When tetragonal ZrCuSi2 (P4/nmm, no. 129) (spin-orbit: if heavy) is calculated with phonons alone in r²SCAN, at 300 K, the resistivity due to phonon scattering at 300 K, calculated with the r2SCAN functional and any correction for spin-orbit interaction is 22.78 μΩ-cm and the electron mean free path λ at 300 K (r2SCAN, with any SOC correction) is 7.8 nm. When orthorhombic Sr2CaSn5 (Cmcm, no. 63) is calculated with DFT-r2SCAN, the volume is 30.5 Å^3/atom.